Computed values

We ran r²SCAN on a neutral phosphorus-site vacancy (next to 3 Ag, 1 Cd and 3 La) in CdAgLaP2 (P3m1) (supercell size: 45 atoms) and found that its average outward breathing displacement of the defect's nearest neighbours is -0.015 Å and its maximum change in position of a host atom is 0.498 Å.
We ran LDA on a neutral tellurium-site vacancy in CrCsTe2 (R-3m) (supercell size: 28 atoms) and found that its total spin moment per cell is 23 μ_B and its highest spin moment of any atom is 3.951 μ_B.
We ran HISS on a (100)-oriented surface of Cs2TeCl4Br2 (I4/mmm) (film thickness 11.3 Å) and found that its calculated minimum direct band gap is 3.603 eV.
When Ba6Ni5O15 (R32) is calculated with SOGGA, the calculated energy gap between occupied and unoccupied states is 0.095 eV.
When a substitutional mercury impurity at the lithium site in Li3Mg (Pm-3m) (1 in every 24 substituted) is calculated with GGA-PBEsol, the electronic DOS in a window of about ±0.4 eV centered on the Fermi energy is 0.416 states/eV per atom.
We ran HSE on a neutral indium-on-phosphorus antisite (site 3 of 7) in Al2Ga4InP7 (R3m) (supercell size: 42 atoms) and found that its calculated largest eigenvalue gap in the neighborhood of the Fermi level is 0.778 eV and its calculated energy gap between occupied and unoccupied states is 0.000 eV.
When the (010) surface of Ta2Se3 (P21/m) (5.0 Å film) is calculated with HSE, the calculated minimum direct band gap is 0.981 eV.
When a (11-20)-oriented surface of AuBa2P (R-3m) (film thickness 18.5 Å) is calculated with r²SCAN, the VBM depth below vacuum is 3.2 eV.
When a (111)-oriented surface of antifluorite Mg2Ge (film thickness 14.7 Å) is calculated with LDA, the calculated energy band gap is 0.6 eV. Experimentally, bulk Mg2Ge (Fm-3m) has a band gap of 0.55 eV (polycrystal, thermal gap, extrapolated to 0 K).
We ran mBEEF on a neutral tellurium-site vacancy (site 1 of 7) in Hg5Be2Te7 (Cm) (42-site supercell, all Δμ = 0 relative to the elemental phases) (remark: doubtful: it includes the strain energy of another functional's geometry) and found that its defect formation energy is 1.5 eV.
We ran r²SCAN on Sc6Mg3O (R-3m) and found that its lattice constant a is 9.709 Å and its length of lattice vector c is 15.80 Å.
When a (010)-oriented surface of ZrAuInTe3 (P21/m) (film thickness 4.1 Å) is calculated with HSE, the VBM depth below vacuum is 5.8 eV.
When an isolated sheet of Mg2SeI2 (P-3m1) (layer count 2) is calculated with optB86b-vdW, the cleaving energy is 0.3 J m⁻².
When a (100)-oriented surface of IrTaSr (P4/nmm) (film thickness 6.8 Å) is calculated with r²SCAN, the electronic DOS in a window of about ±0.2 eV centered on the Fermi energy is 1.274 states/eV per atom.
When the (010) surface of WSi2C3 (Imm2) (14.3 Å film) is calculated with r²SCAN, the electronic DOS in a window of about ±0.2 eV centered on the Fermi energy is 0.261 states/eV per atom.
When a neutral C-on-Si antisite in Sc3SiC (Pm-3m) (35-atom cell) is calculated with r²SCAN, the electronic DOS in a window of about ±0.4 eV centered on the Fermi energy is 0.497 states/eV per atom.
When a neutral zinc-site vacancy (site 1 of 3) in Zn3Sr4Ge (Pmm2) (32-site supercell, all Δμ = 0 relative to the elemental phases) is calculated with r2SCAN+D3(BJ)-ATM, the defect formation energy is 0.7 eV.
When a (100)-oriented surface of FeLaSi2 (Cmcm) (film thickness 8.2 Å) is calculated with GGA-PBEsol, the calculated energy band gap is 0.0 eV.
We ran PBEsol+DMFT on a neutral O vacancy (site 3 of 3) in VAl4O7 (Cmcm) (24-atom cell) and found that its largest screened d-shell local moment in the paramagnetic phase is 2.960 μ_B and its maximum instantaneous local moment of a d shell is 3.015 μ_B.
When the (010) surface of PdGaF6 (P-1) (7.5 Å film) is calculated with GGA-PBEsol, the work function Φ is 8.9 eV.
We ran HSE on the (100) surface of CsBi2F7 (Cmmm) (7.3 Å film) and found that its calculated energy band gap is 5.1 eV.
We ran PBE0 on a neutral oxygen-site vacancy (site 6 of 6) in Zr3Lu4O12 (P-1) (supercell size: 38 atoms) and found that its calculated largest eigenvalue gap in the neighborhood of the Fermi level is 3.682 eV and its calculated energy gap between occupied and unoccupied states is 2.733 eV.
When Zn2Pt3 (P4/mmm) is calculated with MACE-MPA-0 (machine-learned potential), the average volume per atom is 15 A^3/atom.
We ran r²SCAN on Bi substituting for Zr in ZrPdSi (Pnma) (12.5% Bi) and found that its lattice constant a is 6.663 Å, its length of lattice vector b is 3.953 Å, its length of lattice vector c is 7.657 Å, its mean dopant-site bond length (CN = 15) is 3.139 Å and its lattice volume change on a per-atom basis is 2.405 %.
When a (10-10)-oriented surface of Mo7Ta (R-3m) (film thickness 5.1 Å) is calculated with r²SCAN, the mean nearest-neighbour distance is 2.497 Å, the film thickness measured between the outermost atomic centers is 3.675 Å and the shortest interatomic distance is 2.441 Å.
When a (001)-oriented surface of Sn6InNi4 (I-42m) (film thickness 4.7 Å) is calculated with r²SCAN, the work function Φ is 4.4 eV.
When a (11-20)-oriented surface of Cd3Mg2SeTe4 (R3m) (film thickness 9.0 Å) is calculated with r²SCAN, the electron affinity is 3.7 eV.
When a (001)-oriented surface of NbHf4N4 (I4/m) (film thickness 6.8 Å) is calculated with GGA-PBEsol, the work function Φ is 3.0 eV.
When Ag substituting for Ru in MoRu4Al3 (I4/mmm) (1 in 16) is calculated with r²SCAN, the electronic DOS in a window of about ±0.4 eV centered on the Fermi energy is 0.274 states/eV per atom.
When In5Se8 (I-4m2) is calculated with r²SCAN (remark: doubtful: the cells may differ in a second way, such as a distortion that only some of them made, so their differences needn't come from the stated change), the electronic DOS in a window of about ±0.4 eV centered on the Fermi energy is 0.640 states/eV per atom.
We ran HSE on a (0001)-oriented surface of Ni3Ti-type Pt3Zr (film thickness 20.8 Å) and found that its calculated energy band gap is 0.0 eV.
When Al3Cu2NiY3 (P-62m) is calculated with HSE (remark: doubtful: it includes the strain energy of another functional's geometry), the E_form is -0.6 eV atom⁻¹.